Calculated properties

Calculations on a (100)-oriented surface of monoclinic NaO₂Cl (space group C2/c, No. 15) (thickness t = 14.5 Å) with DFT (LDA) (remark: doubtful: it includes the strain energy of another functional's geometry) yield a surface energy of 0.29 J/m².

With EAM (force field), we obtain for a (001)-oriented surface of orthorhombic Cu₅Au₆ (space group Immm, No. 71) (thickness t = 11.8 Å) a surface energy of 1.34 J/m².

Calculations on a (001)-oriented surface of monoclinic TlCsF₂ (space group C2/m, No. 12) (thickness t = 10.8 Å) with DFT (PBEsol) yield a surface energy of 0.32 J/m².

Calculations on a (112̄0)-oriented surface of rhombohedral HgZrS₂ (space group R3̄m, No. 166) (thickness t = 5.4 Å) with DFT (PBEsol) yield a surface energy of 0.80 J/m².

Calculations on the (10-10) surface of TaN (space group P-62m) (7.5 Å film) with PET-OMat-S (machine-learned potential) yield a surface energy of 2.13 J/m².

Calculations on a (100)-oriented surface of tetragonal CuPdHfSi₂ (space group I4̄m2, No. 119) (thickness t = 3.8 Å) with DFT (r2SCAN) yield a surface energy of 1.91 J/m².

Calculations on a (112̄0)-oriented surface of hexagonal CdBaOS (space group P6₃mc, No. 186) (thickness t = 4.2 Å) with DFT (r2SCAN) yield a surface energy of 0.54 J/m².

With DFT (PBEsol), we obtain for a (100)-oriented surface of tetragonal MnRaSbF (space group P4/nmm, No. 129) (thickness t = 4.5 Å) (remark: not the ground state) a surface energy of 0.56 J/m².

With vdW-DF2, we obtain for a (100)-oriented surface of orthorhombic SnAu₂SrS₄ (space group I222, No. 23) (thickness t = 16.2 Å) (remark: doubtful: it includes the strain energy of another functional's geometry) a surface energy of 0.46 J/m².

Calculations on a (101)-oriented surface of tetragonal Pd₄WV (space group P4/mmm, No. 123) (thickness t = 10.6 Å) with DFT (PBEsol) yield a surface energy of 2.43 J/m².

Calculations on a (112̄0)-oriented surface of rhombohedral AuNb₂C (space group R3m, No. 160) (thickness t = 6.2 Å) with hybrid DFT (HSE06) (remark: doubtful: it includes the strain energy of another functional's geometry) yield a surface energy of 2.27 J/m².

Calculations on a (100)-oriented surface of monoclinic AgLaSrSe₃ (space group P2₁/m, No. 11) (thickness t = 22.9 Å) with HISS+SOC (remark: doubtful: it includes the strain energy of another functional's geometry) yield a surface energy of 0.72 J/m².

With mBEEF, we obtain for a (110)-oriented surface of tetragonal Zn₂PAt (space group I4̄2d, No. 122) (thickness t = 8.5 Å) (remark: doubtful: it includes the strain energy of another functional's geometry) a surface energy of 0.33 J/m².

Calculations on a (010)-oriented surface of monoclinic Bi₂Sr₂O₂S₃ (space group C2/m, No. 12) (thickness t = 4.0 Å) with MACE-MPA-0 (machine-learned potential) yield a surface energy of 0.40 J/m².

With r2SCAN+D3(BJ)-ATM, we obtain for a (100)-oriented surface of monoclinic Cu₉ScCa₂ (space group C2/m, No. 12) (thickness t = 12.2 Å) a surface energy of 1.30 J/m².

With r2SCAN+SOC, we obtain for a (112̄0)-oriented surface of rhombohedral In₅Te₂SeS₂ (space group R3̄m, No. 166) (thickness t = 4.1 Å) (remark: doubtful: it includes the strain energy of another functional's geometry) a surface energy of 0.15 J/m².